Ta3Mo5 [Cmmm], neutral Mo-on-Ta antisite (site 2 of 2), 32-atom cell by vdW-DF2 -> electronic density of states near the Fermi level (within about 0.4 eV) 0.567 states/eV per atom
trigonal HfZr3Sb2P2 [P3m1, No. 156], neutral Zr vacancy (site 1 of 3), 32 atoms per supercell by rev-vdW-DF2 -> electronic density of states near the Fermi level (within about 0.4 eV) 0.465 states/eV per atom
monoclinic Tl2CuAsO4 [P2_1, No. 4] by hybrid DFT (HSE06) -> computed largest energy gap near the Fermi level 3.154 eV, computed occupied-unoccupied gap 3.154 eV
rhombohedral Ru3Ir3Co [R3m, No. 160] by PBEsol+DMFT -> long-time d-shell moment in the paramagnet (maximum over sites) 0.593 Bohr magnetons, highest instantaneous on-site magnetic moment of the d electrons 1.584 Bohr magnetons, mass enhancement factor 1.376
orthorhombic Cu3GeO4 [Pmn2_1, No. 31] by DFT-PBEsol -> electronic density of states near the Fermi level (within about 0.4 eV) 0.540 states/eV per atom, spin polarisation of the electronic states near the Fermi level -34.52 %, largest atomic spin magnetic moment 0.264 Bohr magnetons
orthorhombic CaCu2O3 [Pmmn, No. 59], substitutional Ni impurity at the Ca site, substitution level 1/8 by DFT (r2SCAN) -> substitution energy E_sub 3.99 eV
Ta3Ti3In2 [I4mm] by HISS -> cell volume per atom 18.2 Å3/atom
tetragonal LuScNb2Si2 [P4mm, No. 99] by hybrid DFT (HSE06) -> electronic density of states near the Fermi level (within about 0.4 eV) 0.632 states/eV per atom
(100) tetragonal BaPtSi3 surface [I4mm, No. 107], slab thickness = 8.8 Å by DFT (r2SCAN) (remark: doubtful) -> electronic density of states near the Fermi level (within about 0.2 eV) 0.362 states/eV per atom
monoclinic TiC2O6 [P2_1/c, No. 14], substitutional Zr impurity at the Ti site, substitution level 1/4 by DFT-PBEsol -> computed largest energy gap near the Fermi level 1.982 eV, computed occupied-unoccupied gap 1.982 eV
monoclinic BaAu12 [C2/m, No. 12], substitutional In impurity at the Au site (site 2 of 3), substitution level 1/24 by r2SCAN+D3(BJ)-ATM+SOC (remark: doubtful: it includes the strain energy of another functional's geometry) -> substitution energy E_sub -0.47 eV
triclinic H6CdI2C2N2O2 [P-1, No. 2], neutral I vacancy, 30 atoms per supercell by r2SCAN+D3(BJ) (remark: doubtful: the cell isn't fully relaxed) -> total spin magnetic moment of the cell 1 Bohr magnetons, largest atomic spin magnetic moment 0.280 Bohr magnetons
SrAgIn2 [Cmcm], neutral In-on-Sr antisite, 32-atom cell by DFT (LDA) -> electronic density of states near the Fermi level (within about 0.4 eV) 0.408 states/eV per atom
cubic Li4V4Os4Sn3Pb [P-43m, No. 215] by SOGGA -> enthalpy of formation -0.10 eV/atom
monoclinic Zr2CoNi [P2_1/m, No. 11] by DFT-PBEsol -> electronic density of states near the Fermi level (within about 0.2 eV) 0.838 states/eV per atom, GH 37.06 GPa, polycrystalline Young's modulus (Hill) 102.9 GPa, isotropic Poisson ratio (VRH) 0.389, longitudinal sound velocity vl (polycrystalline) 5.096 km/s, vt (polycrystal) 2.173 km/s
orthorhombic ordered Ba0.5Sr0.5Ge [Pmc2_1, No. 26] by DFT-PBEsol -> enthalpy of formation -0.64 eV/atom
(11-20) hexagonal Mg4Pt2InAl surface [P-6m2, No. 187], slab thickness = 11.2 Å by DFT (r2SCAN) -> electronic density of states near the Fermi level (within about 0.2 eV) 0.478 states/eV per atom
tetragonal SrCu2O4 [I4_1/a, No. 88], substitutional Ni impurity at the Cu site, substitution level 1/8 by DFT (r2SCAN) -> total spin magnetic moment of the cell 1 Bohr magnetons, largest atomic spin magnetic moment 0.758 Bohr magnetons
Fr2MoOCl5 [I4mm], (100) surface, 14.5 Å film by HSEsol -> largest atomic spin magnetic moment 0.479 Bohr magnetons
(001) monoclinic Rb2Te5 surface [C2/m, No. 12], slab thickness = 10.2 Å by HSE12 -> ionization potential (IP) 3.82 eV
Fe5Al8 [I-43m], Sn substituting for Al (11-fold site), 1 in 16 by hybrid DFT (HSE06) -> electronic density of states near the Fermi level (within about 0.4 eV) 0.299 states/eV per atom, spin polarisation of the electronic states near the Fermi level -12.53 %, total spin magnetic moment of the cell 21.43 Bohr magnetons, largest atomic spin magnetic moment 2.827 Bohr magnetons
NiSi2 [Fm-3m], Re substituting for Si, 1 in 32 by AM05 (remark: doubtful: it includes the strain energy of another functional's geometry) -> substitution energy E_sub 1.15 eV
(11-20) hexagonal Y2SnC surface [P6_3/mmc, No. 194], slab thickness = 3.6 Å by hybrid DFT (HSE06) (remark: doubtful) -> computed E_gap 0.62 eV
Mg2AuSn [P4/mmm], Ni substituting for Au, 1 in 8 by DFT (LDA) (remark: doubtful: it includes the strain energy of another functional's geometry) -> substitution energy E_sub 1.12 eV
(010) monoclinic InAl4PAs4 surface [Cm, No. 8], slab thickness = 6.1 Å by rMS-RPBEl (remark: doubtful: it includes the strain energy of another functional's geometry) -> E_surf 0.71 J/m²
monoclinic Zr2PdGe2 [C2/m, No. 12], neutral Zr vacancy (15-fold site), supercell size: 30 atoms, reference: pure elements by DFT-PBEsol -> defect formation energy 3.63 eV
tetragonal CsKTe [P4/nmm, No. 129] by DFT-PBEsol -> bulk elastic modulus 13 GPa
monoclinic Y2C3N6 [C2/m, No. 12], substitutional Ge impurity at the C site (site 1 of 2), substitution level 1/9 by hybrid DFT (HSE06) -> cell parameter a 14.33 Å, lattice parameter b 3.753 Å, unit cell dimension c 5.328 Å, average of the 2 shortest interatomic distances from the doping site 1.667 Å, change in average atomic volume 1.798 %
SrGaAlS4 [P4/nbm], Hg substituting for Al, 1 in 4 by DFT (r2SCAN) -> computed largest energy gap near the Fermi level 2.620 eV, computed occupied-unoccupied gap 0.000 eV
(010) orthorhombic gallium monosulfide surface [Pnnm, No. 58], slab thickness = 9.3 Å by hybrid DFT (HSE06) (remark: doubtful: it includes the strain energy of another functional's geometry) -> E_surf 1.18 J/m²
monoclinic InGaAl4As6 [Pm, No. 6], substitutional Zn impurity at the Al site (site 2 of 4), substitution level 1/16 by DFT (r2SCAN) (remark: doubtful) -> substitution energy E_sub 1.24 eV
rhombohedral ZrSn2Se6 [R-3, No. 148], atomically thin sheet, 3L by DFT (LDA) -> electron affinity χ 6.07 eV